Calculated properties

compound, space group, system, functional, remark, result
CdSnHg2Se4, "Pmn2_1, #31", "(010) slab, 15.0 Å thin film", HSE12s, -, computed electronic band gap 1.5 eV
Sc3GaCN, P-3m1, "Ge substituting for Ga, 1 in 6", GGA-PBEsol, -, DOS within ~0.4 eV of EF 0.549 states/eV per atom
NiSeO4, Cmcm, -, PBEsol+SOC, -, highest spin moment of any atom 1.585 μ_B; max. abs. orbital moment on a single atom 0.166 μ_B
Zr4IrGa, "I422, #97", -, PET-OMAD-S (machine-learned potential), -, heat of formation -0.5 eV atom⁻¹
SrMgRh4, F-43m, -, r²SCAN, -, DOS within ~0.4 eV of EF 1.002 states/eV per atom
RbIrTe2, R-3m, -, r²SCAN, -, cell parameter a 4.135 Å; c 23.93 Å; mass density 7.493 g/cm³; mean NN distance 2.933 Å; minimum interatomic distance 2.707 Å
Zr6CN, "P-31c, #163", "neutral Vac_N, 32 atoms/cell", HSE12, -, DOS within ~0.4 eV of EF 0.571 states/eV per atom
Pd8SbTe2, "C2/m, #12", "(100) slab, 7.1 Å thin film", GGA-PBEsol, -, DOS within ~0.2 eV of EF 0.386 states/eV per atom
Si2CN4, "Aea2, #41", "Mn_Si, with 25% manganese", HSE, -, computed maximum bandgap in the neighbourhood of the Fermi energy 1.524 eV; computed electronic gap between occupied and empty levels 1.524 eV; total spin magnetic moment of the cell 3 μ_B
CaLa3Fe4O12, "Pm, #6", "neutral La_Fe (site 2 of 2), 40-site supercell, all Δμ = 0 relative to the elemental phases", HSE, doubtful: it includes the strain energy of another functional's geometry, defect formation energy -1.0 eV
B4PAs2Sb, "R3m, #160", "neutral Vac_As (site 1 of 2), 32 atoms/cell", r2SCAN+D4, "doubtful: the cell, or its vacuum, may be too small for this result", computed maximum bandgap in the neighbourhood of the Fermi energy 0.902 eV; computed electronic gap between occupied and empty levels 0.902 eV
CaMg3Nb2N6, "P1, #1", -, SevenNet-0 (machine-learned potential), -, heat of formation -1.0 eV atom⁻¹